r2SCAN predicts that LaPtZn<sub>2</sub>Al (No. 44) has a plasma frequency of 5.33 eV, an RMS Fermi velocity of 6.08 ×10⁵ m/s, an interconnect figure of merit ρλ of 11.0 ×10⁻¹⁶ Ω m², a minimum plasma frequency of 4.32 eV, a maximum plasma frequency of 6.33 eV and a ρ<sub>0λ</sub> along the best axis of 8.01 ×10⁻¹⁶ Ω m². r2SCAN predicts that Mg2Pd2Pt4B (I4/mmm) has a plasma frequency of 3.89 eV, an RMS Fermi velocity of 4.71 ×10⁵ m/s, an interconnect figure of merit ρλ of 17.7 ×10⁻¹⁶ Ω m², a minimum plasma frequency of 3.61 eV, a maximum plasma frequency of 4.02 eV and a ρ<sub>0λ</sub> along the best axis of 16.9 ×10⁻¹⁶ Ω m². r2SCAN predicts that Pd3AuSb8 (R-3) has a plasma frequency of 3.16 eV, an RMS Fermi velocity of 5.50 ×10⁵ m/s, an interconnect figure of merit ρλ of 28.5 ×10⁻¹⁶ Ω m², a minimum plasma frequency of 3.11 eV, a maximum plasma frequency of 3.25 eV and a ρ<sub>0λ</sub> along the best axis of 27.3 ×10⁻¹⁶ Ω m². r2SCAN predicts that MnCo (No. 8) has a plasma frequency of 2.65 eV, an RMS Fermi velocity of 2.59 ×10⁵ m/s, an interconnect figure of merit ρλ of 21.5 ×10⁻¹⁶ Ω m², a minimum plasma frequency of 1.01 eV, a maximum plasma frequency of 3.33 eV and a ρ<sub>0λ</sub> along the best axis of 13.3 ×10⁻¹⁶ Ω m². r2SCAN predicts that Mg<sub>2</sub>Zn (No. 180) has a plasma frequency of 5.30 eV, an RMS Fermi velocity of 7.31 ×10⁵ m/s, an interconnect figure of merit ρλ of 13.9 ×10⁻¹⁶ Ω m², a minimum plasma frequency of 4.78 eV, a maximum plasma frequency of 5.54 eV and a ρ<sub>0λ</sub> along the best axis of 13.0 ×10⁻¹⁶ Ω m². r2SCAN gives Ag<sub>3</sub>HfF<sub>8</sub> (No. 221) a plasma frequency of 0.88 eV, an RMS Fermi velocity of 0.78 ×10⁵ m/s, an interconnect figure of merit ρλ of 52.6 ×10⁻¹⁶ Ω m² and a transport spin polarization of -100 %. r2SCAN predicts that La<sub>2</sub>Au<sub>4</sub>AlGe<sub>3</sub> (No. 115) has a plasma frequency of 4.40 eV, an RMS Fermi velocity of 6.74 ×10⁵ m/s, an interconnect figure of merit ρλ of 18.2 ×10⁻¹⁶ Ω m², a minimum plasma frequency of 3.46 eV, a maximum plasma frequency of 4.80 eV and a ρ<sub>0λ</sub> along the best axis of 15.4 ×10⁻¹⁶ Ω m². r2SCAN predicts that Rb2Mg5Pb3 (I4/mmm) has a plasma frequency of 2.01 eV, an RMS Fermi velocity of 3.47 ×10⁵ m/s, an interconnect figure of merit ρλ of 46.5 ×10⁻¹⁶ Ω m², a minimum plasma frequency of 0.53 eV, a maximum plasma frequency of 2.44 eV and a ρ<sub>0λ</sub> along the best axis of 31.9 ×10⁻¹⁶ Ω m². r2SCAN predicts that FeCoNi<sub>3</sub> (No. 63) has a plasma frequency of 6.35 eV, an RMS Fermi velocity of 5.33 ×10⁵ m/s, an interconnect figure of merit ρλ of 8.90 ×10⁻¹⁶ Ω m², a minimum plasma frequency of 6.30 eV, a maximum plasma frequency of 6.43 eV and a ρ<sub>0λ</sub> along the best axis of 8.23 ×10⁻¹⁶ Ω m². r2SCAN gives MgPd<sub>5</sub>Au<sub>2</sub> (No. 55) a plasma frequency of 4.20 eV, an RMS Fermi velocity of 3.97 ×10⁵ m/s, an interconnect figure of merit ρλ of 13.5 ×10⁻¹⁶ Ω m², a minimum plasma frequency of 4.08 eV, a maximum plasma frequency of 4.41 eV and a ρ<sub>0λ</sub> along the best axis of 11.7 ×10⁻¹⁶ Ω m². r2SCAN gives La<sub>4</sub>Pt<sub>2</sub>Cu<sub>5</sub> (No. 10) a plasma frequency of 3.16 eV, an RMS Fermi velocity of 3.73 ×10⁵ m/s, an interconnect figure of merit ρλ of 19.8 ×10⁻¹⁶ Ω m², a minimum plasma frequency of 2.77 eV, a maximum plasma frequency of 3.40 eV and a ρ<sub>0λ</sub> along the best axis of 17.5 ×10⁻¹⁶ Ω m². r2SCAN gives In13Sn3 (Amm2) a plasma frequency of 6.84 eV, an RMS Fermi velocity of 10.1 ×10⁵ m/s, an interconnect figure of merit ρλ of 11.4 ×10⁻¹⁶ Ω m², a minimum plasma frequency of 6.30 eV, a maximum plasma frequency of 7.18 eV and a ρ<sub>0λ</sub> along the best axis of 10.4 ×10⁻¹⁶ Ω m². r2SCAN gives B2 TiPt a plasma frequency of 6.24 eV, an RMS Fermi velocity of 4.41 ×10⁵ m/s and an interconnect figure of merit ρλ of 5.80 ×10⁻¹⁶ Ω m². r2SCAN predicts that ZrTi<sub>2</sub>Ni<sub>2</sub>Pd<sub>2</sub>As<sub>4</sub> (No. 6) has a plasma frequency of 1.03 eV, an RMS Fermi velocity of 2.03 ×10⁵ m/s, an interconnect figure of merit ρλ of 100 ×10⁻¹⁶ Ω m², a minimum plasma frequency of 0.88 eV, a maximum plasma frequency of 1.11 eV and a ρ<sub>0λ</sub> along the best axis of 84.8 ×10⁻¹⁶ Ω m². r2SCAN gives SrCuAs<sub>2</sub> (No. 63) a plasma frequency of 5.47 eV, an RMS Fermi velocity of 9.39 ×10⁵ m/s, an interconnect figure of merit ρλ of 16.2 ×10⁻¹⁶ Ω m², a minimum plasma frequency of 1.38 eV, a maximum plasma frequency of 7.63 eV and a ρ<sub>0λ</sub> along the best axis of 8.85 ×10⁻¹⁶ Ω m². r2SCAN gives Hf4C2BiSb (P-6m2) a plasma frequency of 5.10 eV, an RMS Fermi velocity of 6.71 ×10⁵ m/s, an interconnect figure of merit ρλ of 13.3 ×10⁻¹⁶ Ω m², a minimum plasma frequency of 2.90 eV, a maximum plasma frequency of 5.90 eV and a ρ<sub>0λ</sub> along the best axis of 9.86 ×10⁻¹⁶ Ω m². r2SCAN gives La<sub>3</sub>Au<sub>4</sub>Si<sub>4</sub> (No. 71) a plasma frequency of 2.54 eV, an RMS Fermi velocity of 4.45 ×10⁵ m/s, an interconnect figure of merit ρλ of 37.5 ×10⁻¹⁶ Ω m², a minimum plasma frequency of 1.73 eV, a maximum plasma frequency of 3.60 eV and a ρ<sub>0λ</sub> along the best axis of 20.3 ×10⁻¹⁶ Ω m². r2SCAN gives Ag3Zn12Al (P4/mmm) a plasma frequency of 8.36 eV, an RMS Fermi velocity of 11.6 ×10⁵ m/s, an interconnect figure of merit ρλ of 8.82 ×10⁻¹⁶ Ω m², a minimum plasma frequency of 7.67 eV, a maximum plasma frequency of 8.69 eV and a ρ<sub>0λ</sub> along the best axis of 8.14 ×10⁻¹⁶ Ω m². r2SCAN predicts that V2CoRh6 (Fmmm) has a plasma frequency of 4.80 eV, an RMS Fermi velocity of 4.11 ×10⁵ m/s, an interconnect figure of merit ρλ of 9.80 ×10⁻¹⁶ Ω m², a minimum plasma frequency of 4.06 eV, a maximum plasma frequency of 5.29 eV and a ρ<sub>0λ</sub> along the best axis of 8.30 ×10⁻¹⁶ Ω m². r2SCAN+rVV10 gives Ba<sub>2</sub>PdAuSb<sub>2</sub> (No. 187) a plasma frequency of 3.18 eV, an RMS Fermi velocity of 7.18 ×10⁵ m/s, an interconnect figure of merit ρλ of 35.6 ×10⁻¹⁶ Ω m², a minimum plasma frequency of 0.21 eV, a maximum plasma frequency of 3.89 eV and a ρ<sub>0λ</sub> along the best axis of 23.8 ×10⁻¹⁶ Ω m². r2SCAN predicts that GdOs<sub>2</sub>B<sub>2</sub> (No. 70) has a plasma frequency of 2.88 eV, an RMS Fermi velocity of 4.02 ×10⁵ m/s, an interconnect figure of merit ρλ of 26.1 ×10⁻¹⁶ Ω m², a minimum plasma frequency of 1.94 eV, a maximum plasma frequency of 3.36 eV and a ρ<sub>0λ</sub> along the best axis of 20.1 ×10⁻¹⁶ Ω m². r2SCAN predicts that ZrTi2NiPd3As4 (Pm) has a plasma frequency of 0.94 eV, an RMS Fermi velocity of 2.04 ×10⁵ m/s, an interconnect figure of merit ρλ of 119 ×10⁻¹⁶ Ω m², a minimum plasma frequency of 0.70 eV, a maximum plasma frequency of 1.06 eV and a ρ<sub>0λ</sub> along the best axis of 90.5 ×10⁻¹⁶ Ω m². r2SCAN predicts that Y<sub>3</sub>HfAl<sub>8</sub> (No. 156) has a plasma frequency of 3.21 eV, an RMS Fermi velocity of 4.06 ×10⁵ m/s, an interconnect figure of merit ρλ of 20.9 ×10⁻¹⁶ Ω m², a minimum plasma frequency of 2.70 eV, a maximum plasma frequency of 3.44 eV and a ρ<sub>0λ</sub> along the best axis of 17.7 ×10⁻¹⁶ Ω m². r2SCAN gives Pt3Ag2Au (P-3m1) a plasma frequency of 6.95 eV, an RMS Fermi velocity of 8.57 ×10⁵ m/s, an interconnect figure of merit ρλ of 8.89 ×10⁻¹⁶ Ω m², a minimum plasma frequency of 5.07 eV, a maximum plasma frequency of 7.72 eV and a ρ<sub>0λ</sub> along the best axis of 7.17 ×10⁻¹⁶ Ω m². r2SCAN gives NiIr<sub>2</sub> (No. 139) a plasma frequency of 7.57 eV, an RMS Fermi velocity of 5.37 ×10⁵ m/s, an interconnect figure of merit ρλ of 4.89 ×10⁻¹⁶ Ω m², a minimum plasma frequency of 7.28 eV, a maximum plasma frequency of 7.72 eV and a ρ<sub>0λ</sub> along the best axis of 4.64 ×10⁻¹⁶ Ω m². r2SCAN predicts that Hf<sub>2</sub>CuZn (No. 225) has a plasma frequency of 3.36 eV, an RMS Fermi velocity of 3.15 ×10⁵ m/s, an interconnect figure of merit ρλ of 16.0 ×10⁻¹⁶ Ω m² and a transport spin polarization of -50 %. r2SCAN predicts that Ca<sub>2</sub>AgZn<sub>2</sub> (No. 15) has a plasma frequency of 4.19 eV, an RMS Fermi velocity of 4.83 ×10⁵ m/s, an interconnect figure of merit ρλ of 15.0 ×10⁻¹⁶ Ω m², a minimum plasma frequency of 3.81 eV, a maximum plasma frequency of 4.54 eV and a ρ<sub>0λ</sub> along the best axis of 12.9 ×10⁻¹⁶ Ω m². r2SCAN gives Zr<sub>2</sub>CoPt<sub>3</sub>Si<sub>4</sub> (No. 115) a plasma frequency of 2.22 eV, an RMS Fermi velocity of 4.57 ×10⁵ m/s, an interconnect figure of merit ρλ of 47.9 ×10⁻¹⁶ Ω m², a minimum plasma frequency of 1.46 eV, a maximum plasma frequency of 2.51 eV and a ρ<sub>0λ</sub> along the best axis of 37.1 ×10⁻¹⁶ Ω m². r2SCAN predicts that Sc2CoGaSe (P4/nmm) has a plasma frequency of 2.64 eV, an RMS Fermi velocity of 3.27 ×10⁵ m/s, an interconnect figure of merit ρλ of 24.0 ×10⁻¹⁶ Ω m², a minimum plasma frequency of 1.60 eV, a maximum plasma frequency of 3.03 eV and a ρ<sub>0λ</sub> along the best axis of 18.1 ×10⁻¹⁶ Ω m². r2SCAN gives YZn<sub>5</sub> (No. 194) a plasma frequency of 2.95 eV, an RMS Fermi velocity of 4.78 ×10⁵ m/s, an interconnect figure of merit ρλ of 29.3 ×10⁻¹⁶ Ω m², a minimum plasma frequency of 2.94 eV, a maximum plasma frequency of 2.95 eV and a ρ<sub>0λ</sub> along the best axis of 28.9 ×10⁻¹⁶ Ω m². r2SCAN+rVV10 predicts that monoclinic PtPSe4 (C2/m) has a plasma frequency of 2.46 eV, an RMS Fermi velocity of 3.45 ×10⁵ m/s, an interconnect figure of merit ρλ of 29.6 ×10⁻¹⁶ Ω m², a minimum plasma frequency of 1.54 eV, a maximum plasma frequency of 3.29 eV and a ρ<sub>0λ</sub> along the best axis of 18.0 ×10⁻¹⁶ Ω m². r2SCAN gives Y<sub>4</sub>Rh<sub>2</sub>Cu (No. 166) a plasma frequency of 4.14 eV, an RMS Fermi velocity of 4.72 ×10⁵ m/s, an interconnect figure of merit ρλ of 14.1 ×10⁻¹⁶ Ω m², a minimum plasma frequency of 3.92 eV, a maximum plasma frequency of 4.25 eV and a ρ<sub>0λ</sub> along the best axis of 13.6 ×10⁻¹⁶ Ω m².